DFT results

We ran r2SCAN+rVV10//rev-vdW-DF2 on Cl adlayer on θ-CuAl₂(101) (Al/Cu termination) (in-plane cell area 1.41 nm²) (remark: not checked against measurements; the surface itself rearranges) and found that its integral formation energy per adsorbate at 7.1 nm⁻², referred to gaseous Cl₂ is -2.46 eV, its integral formation energy per adsorbate at 8.5 nm⁻², referred to gaseous Cl₂ is -2.37 eV and its integral formation energy per adsorbate at 9.9 nm⁻², referred to gaseous Cl₂ is -2.31 eV.

When an adlayer of atomic F on Al/Cu-terminated η2-CuAl(001) (axes b < c < a) (in-plane cell area 1.23 nm²) is calculated with optB88-vdW//rev-vdW-DF2 (remark: not checked against measurements), the integral formation energy per adsorbate at 0.8 nm⁻², referred to gaseous F₂ is -4.74 eV, the integral formation energy per adsorbate at 2.4 nm⁻², referred to gaseous F₂ is -4.67 eV and the integral formation energy per adsorbate at 4.1 nm⁻², referred to gaseous F₂ is -4.59 eV.

We ran r2SCAN+rVV10//rev-vdW-DF2 on an adlayer of NH on Rh(100) (1.16 nm² cell) and found that its mean energy of formation per adsorbate from NH₃(g) and H₂(g) at 0.9 per nm² is -0.53 eV, its mean energy of formation per adsorbate from NH₃(g) and H₂(g) at 3.4 per nm² is -0.52 eV, its mean energy of formation per adsorbate from NH₃(g) and H₂(g) at 5.2 per nm² is -0.38 eV and its mean energy of formation per adsorbate from NH₃(g) and H₂(g) at 6.9 per nm² is -0.31 eV.

We ran RPBE//rev-vdW-DF2 on O adatom overlayer on Al/Ru-terminated RuAl(110) (in-plane cell area 1.01 nm²) (remark: not checked against measurements; the surface itself rearranges; at best metastable in rev-vdW-DF2; lies above a mixture of thinner and denser layers in rev-vdW-DF2; may be far too high, as forms that rebuild the surface were set aside) and found that its integral formation energy per adsorbate at 12.8 nm⁻², referred to gaseous O₂ is -2.48 eV.